Calculations on Lu₃NiRu₂ [P4/mmm, No. 123] with HSE06 yield a theoretical band gap of 0.0 eV.
With HSE06, we obtain for S_B in BCaPt₃ [P4mm, No. 99] (1 in 8) a DOS near EF (about ±0.4 eV) of 0.248 states/eV per atom.
Calculations on a neutral O interstitial in Li2SrSiO4 [I-42m] (32-atom cell) with r2SCAN-L yield a theoretical largest eigenvalue gap in the neighborhood of the Fermi level of 4.658 eV and a theoretical E_gap (HOMO-LUMO) of 4.658 eV.
Calculations on PtTe₅ [P2/m, No. 10] with r²SCAN yield a smallest interatomic separation of 2.720 Å.
Calculations on Pb substituting for Ag (site 2 of 2) in Ag2SbAlTe4 [I-4] (1 in 10) with HSE06 (remark: doubtful: it includes the strain energy of another functional's geometry) yield a substitution energy E_sub of 1.1 eV.
Calculations on neutral Sb_Bi in BiNa₂SbTe₄ [P2/m, No. 10] (32-atom cell, from the pure elements) with optB86b-vdW (remark: doubtful: it includes the strain energy of another functional's geometry) yield a formation energy of 0.3 eV.
Calculations on V substituting for Ta in TaMn2Ga [P4/mmm] (1 in 8) with r²SCAN (remark: doubtful) yield a substitution energy E_sub of -0.4 eV.
With r²SCAN, we obtain for Al₃Cu₂La [P6/mmm, No. 191] a DOS near EF (about ±0.4 eV) of 0.292 states/eV per atom.
With r²SCAN, we obtain for the (1 0 1) surface plane of CaLa₄Y [P4/mmm, No. 123] (10.7 Å film) a DOS near EF (about ±0.2 eV) of 1.475 states/eV per atom.
Calculations on Bi_Te (4-fold site) in Ca₂Cl₂NiO₁₀Te₄ [P1̄, No. 2] (1 in 8) with r2SCAN+rVV10 (remark: doubtful) yield a theoretical largest eigenvalue gap in the neighborhood of the Fermi level of 0.913 eV.
Calculations on CSi [Imm2, No. 44] with r2SCAN+rVV10 yield a DOS near EF (about ±0.4 eV) of 0.196 states/eV per atom.
With r2SCAN+D3(BJ)-ATM, we obtain for the (1 0 0) surface plane of Ag₂Al₂La [P4/nmm, No. 129] (13.2 Å film) a surface energy of 1.3 J/m2.
Measurements on Ca (Fm-3m) find a work function of 2.8 eV (polycrystal, averaged literature data). Calculations on the (0001) surface plane of hcp Ca (9.6 Å film) with OFR2 yield an electron work function of 3.1 eV.
With HSE06, we obtain for the (1 0 0) surface plane of Ag₂Se₃Si [Cmc2₁, No. 36] (6.0 Å film) a surface energy of 0.1 J/m2.
Calculations on the (100) surface of In3Al2P3As2 [Imm2] (4.1 Å film) with HSE06 yield an electron affinity χ of 3.3 eV.
With LAK, we obtain for neutral Hᵢ in CdMgSSe [P3m1, No. 156] (48-atom cell) (remark: doubtful: the moment doesn't fit the electron count, so bands are partly filled on this k-mesh) a total magnetization of the cell of 0.778 Bohr magnetons and a max. atomic spin moment ms of 0.149 Bohr magnetons.
Calculations on Ca substituting for Sn in Cu2ZnSnSe4 [I-42m] (1 in 4) with PET-OMat-S+D3(BJ) (machine-learned potential) yield a substitution energy E_sub of -1.5 eV.
Calculations on the (11-20) surface of RbNbCl6 [R-3] (9.4 Å film) with GGA-PBEsol yield an ionization energy of 7.5 eV.
Calculations on the (0 0 1) surface plane of Ca₃In₄Ni₄ [I4̄3m, No. 217] (3.8 Å film) with GGA-PBEsol yield a surface energy of 1.2 J/m2.
With PET-OMat-S (machine-learned potential), we obtain for TiTaNb2N4 [P4mm] a polycrystalline shear modulus in the Voigt-Reuss-Hill approximation of 121.0 GPa, a VRH-averaged elastic modulus E of 319.0 GPa, a C11 of 479.4 GPa, a C12 of 284.5 GPa, a C13 of 159.9 GPa and a C33 of 478.2 GPa.
Calculations on As₂Ga₃In₂Sb₃ [Imm2, No. 44] with GGA-PBEsol yield a volume of 28 Å³ per atom.
With LDA, we obtain for the (100) surface of ZrNb2N [P4/nmm] (9.8 Å film) (remark: doubtful: it includes the strain energy of another functional's geometry) a surface energy of 2.8 J/m2.
Calculations on neutral Fᵢ in InPRb [C2/m, No. 12] (36-atom cell, from the pure elements) with SCAN+rVV10 (remark: doubtful: it includes the strain energy of another functional's geometry) yield a formation energy of -3.7 eV.
With MS-B86bl, we obtain for Cd_Al in AlLaNi [P2₁/c, No. 14] (1 in 8) (remark: doubtful: it includes the strain energy of another functional's geometry) a substitution energy E_sub of 0.8 eV.